[transition-state theory on ωB97M-V//r2SCAN+rVV10] amorphous HfO2 with 6.7 OH per nm², (cyclopentadienyl)tris(dimethylamido)hafnium adsorbed on a full inhibitor layer of ethanethiol (bound by EtSH + OH* → C2H5S* + H2O; 3.3 per nm²), 1.19 nm² cell, gas at 10 Pa (remark: not checked against measurements; one patch of a glass that a learned potential made; with estimated vibrations): log10 of the equilibrium fractional coverage by the intact molecule, ignoring reactions (250 °C) = -6.1
[scalar-relativistic MP2] isolated Ti⁰–Ni⁰ atom pair, lowest electronic state found, relative to the separated-atom limit (remark: not checked against measurements; far from CCSD(T), as second order isn't enough): interaction energy (1.2 Å apart) = 16.03 eV, interaction energy (1.3 Å apart) = 6.506 eV, interaction energy (1.4 Å apart) = 1.081 eV, interaction energy (1.5 Å apart) = -0.308 eV, interaction energy (1.6 Å apart) = -3.140 eV
[rev-vdW-DF2] N2 substituting for Se in freestanding monolayer 2H-MoSe2 (remark: the same atoms are lower as another defect; not checked against measurements): formation energy when neutral (from N2 gas and solid Se) = 2.90 eV
[r2SCAN+rVV10] bare Cu(111), reaction TaCl5 → TaCl4* + Cl* at a full inhibitor layer of aniline (bound by aniline → C6H6N* + ½ H2; 5.4 per nm²), 1.48 nm² cell (remark: not checked against measurements; a surface atom is drawn up, over an unknown barrier; from a constrained structure, not a true saddle; its electronic state is in doubt): transition-state energy (relative to the separated reactants) = 2.20 eV, activation barrier (from the adsorbed state) = 2.59 eV, shift of the transition-state energy by the inhibitor (inhibited less uninhibited surface, each at its best site) = 3.61 eV
[DFT-PBEsol] hcp Ru(0001) / Pd3Si-terminated Fe2P-type Pd2Si(0001) junction, stacking from bottom to top, 16:3 coincidence cell, strain ≤ 1.8%, close-packed rows rotated by 21° from one crystal to the next (remark: the same calculation in r2SCAN missed its lab check; an idealized interface): work of adhesion (between the lower Ru and the upper Pd2Si) = 3.58 J/m²
[HSE06 on r2SCAN geometries] amorphous oxide of In and Zn in the atomic ratio 1:2, O atom (bonded to 1 In and 2 Zn; 1.58 Å from the defect) at interstitial H (charge +1; as a hydroxyl; nearest metals Zn at 2.4 Å, Zn at 2.6 Å, Zn at 2.6 Å, In at 2.7 Å and In at 2.8 Å) (remark: such values missed their lab check; a learned potential made the glass): quadrupole coupling C_Q of ¹⁷O = -4.27 MHz
[RPBE-D3//r2SCAN+rVV10] B2H6/MgO(100) adsorption system with a bare substrate, coverage 0.71 per nm², reacted: 1 of its B on 2 Mg and 1 O, rearranged, and in the adsorbate 1 B-H bond opened (remark: not checked against measurements; other products may be lower): reactive adsorption energy from the gas (negative if exothermic) = -1.20 eV
[RPBE on r2SCAN+rVV10 geometries] one In atom on free-standing monolayer 1H-MoS2 with O in place of one S of the upper face (remark: the same calculation in r2SCAN+rVV10 missed its lab check): binding energy (at its deepest site, against the free atom, positive if bound) = 0.93 eV, energy relative to the free atom (at the transition state for passing through) = 6.36 eV, energy relative to an adatom on the pristine sheet (at its deepest site) = -0.26 eV, energy relative to an adatom on the pristine sheet (at the transition state for passing through) = 7.03 eV
[transition-state theory on HSE06-D3(BJ)//r2SCAN+rVV10] OH-terminated α-cristobalite SiO2(101), 4.9 single SiOH/nm², reaction O-WF5* + NH3 → O-WF4(NH2)* + HF (co-reactant's ligand exchange; following O-H* + WF6 → O-WF5* + HF; the grafted W is bonded to one O of the surface), A = 1.63 nm² per surface cell (remark: r2SCAN+rVV10 missed its lab check on barriers; a higher saddle may lie on the way; a lower path may exist; the products lie above the transition state): log10 of the rate of crossing the barrier in s⁻¹ (from the gas at 1 Torr, per free site, 100 °C) = -4.4, log10 of the rate of crossing the barrier in s⁻¹ (from the gas at 1 Torr, per free site, 200 °C) = -3.3, log10 of the rate of crossing the barrier in s⁻¹ (from the gas at 1 Torr, per free site, 300 °C) = -2.6, log10 of the rate of crossing the barrier in s⁻¹ (from the gas at 1 Torr, per free site, 400 °C) = -2.0, log10 of the rate constant of crossing the barrier in s⁻¹ (from the adsorbed state, 100 °C) = -1.0, log10 of the rate constant of crossing the barrier in s⁻¹ (from the adsorbed state, 200 °C) = 1.9
[hybrid DFT (HSE06)] a Si dangling bond (backed by three Si) near the interface of Si2N2O on Si(001), 1.0 Å into the Si from interface 2 (remark: one site in one model): net spin moment (charge state -1) = 0.00 μB, length of the Si atom's shortest bond, to Si (charge state -1) = 2.386 Å, intrinsic atomic orbital (IAO) charge of the Si atom (charge state -1) = -0.30 e
[TASK] interstitial H in the Si4O5N2/Si(001) interface region, 2.4 Å on the Si side of interface 1, coordinated by 2 Si at charge +1 and by 1 Si at charge -1 (remark: one site in one model; its depth differs with its charge; the same calculation in HSE06 missed its lab check): effective correlation energy U (charge 0) = -0.39 eV
[binary-encounter-Bethe (BEB) theory on Hartree-Fock orbitals with an ωB97M-V threshold] gaseous GeEt4, name: tetraethylgermane (remark: not checked against measurements): electron-impact ionization rate coefficient (Maxwellian electrons, kT = 2 eV) = 7.1e-16 m³/s, electron-impact ionization rate coefficient (Maxwellian electrons, kT = 3 eV) = 5.4e-15 m³/s, electron-impact ionization rate coefficient (Maxwellian electrons, kT = 5 eV) = 3.5e-14 m³/s, electron-impact ionization rate coefficient (Maxwellian electrons, kT = 10 eV) = 1.8e-13 m³/s